Simulation summary

Task: estimate the r²SCAN+rVV10 result for a 2-atom Rh cluster on Si(111), with one CH3 on each top Si atom (unreacted with the surface) (remark: this method missed its lab check; may include a change of the surface itself; an atom lies within the surface; the lowest form lies wholly beneath the top layer; the two forms lie at unlike depths, so it's no preference of shape).
Answer: energy of the heaped or upright form less the flat-lying form 5.71 eV